First-principles data

1. tetragonal GaFeMn2N [P4/mmm]: TPSS reflectance at 589 nm 46.97 %, refractive index at 589 nm 3.695, extinction coefficient at 589 nm 2.414, refractive index at 193 nm 0.962, extinction coefficient at 193 nm 2.029
2. tetragonal stannous telluride [I4/mmm]: SCAN (remark: doubtful: it includes the strain energy of another functional's geometry) formation energy -0.15 eV per atom [measured: SnTe (Fm-3m): formation enthalpy = -15.04 kcal/mol]